Simulation summary

LiMn3Nb8O16 (P3m1, trigonal) by DFT-r2SCAN => V/N 12 Å³ per atom
AgRa6S5 (P2_1/m, monoclinic) by r²SCAN+rVV10 => V/N 37 Å³ per atom
O4Pt3Tl (Fm-3m, cubic) by DFT-r2SCAN => V/N 14 Å³ per atom
CuKP2S6 (I4/mcm, tetragonal) by DFT-r2SCAN => V/N 25 Å³ per atom